silicon (space group #227), Ti interstitial at the 30° Shockley partial dislocation, Burgers vector 1/6⟨112⟩, line along ⟨110⟩, glide plane (111), core structure: glide set, with its core atoms paired along the line, one defect per 15.4 Å of line; dielectric-dependent r²SCAN hybrid on r²SCAN geometries (remark: the same calculation in r2SCAN missed its lab check); dislocation binding energy of the defect with charge +1, positive if attractive 0.13 eV
gallium arsenide (space group #216), As-site O in the core of the 30° As-core Shockley partial, Burgers vector 1/6⟨112⟩, line along ⟨110⟩, glide plane (111), core structure: glide set, with its core atoms paired along the line, one defect per 16.0 Å of line; r2SCAN (remark: this method missed its lab check in Si; includes the potential of a charged line, which depends on the cell); defect–dislocation interaction energy, attraction counted as positive, Fermi energy 0.1 eV above the valence band edge 1.01 eV; defect–dislocation interaction energy, attraction counted as positive, Fermi energy 0.65 eV above the valence band edge 2.11 eV
silicon carbide (space group #186), substitutional Ti on the Si site at the C core of the basal 90° Shockley partial dislocation, 4H polytype, Burgers vector 1/3⟨1-100⟩, line along ⟨11-20⟩, glide plane (0001), core structure: glide set, with the double-period reconstruction, one defect per 12.3 Å of line; HSE06 on r²SCAN geometries (remark: the same calculation in r2SCAN missed its lab check in Si); defect–dislocation interaction energy, attraction counted as positive, Fermi energy 0.49 eV above the valence band edge 0.75 eV; defect–dislocation interaction energy, attraction counted as positive, Fermi energy 2.91 eV above the valence band edge 1.84 eV